{"compound": "Ba2Sb2O7", "space_group": "C2/m", "method": "DFT-PBEsol", "volume [Å^3/atom]": 19.8}
{"compound": "Li3SeH", "space_group": "Pm-3m", "method": "hybrid DFT (HSE06)", "theoretical direct gap Eg,dir [eV]": 5.096}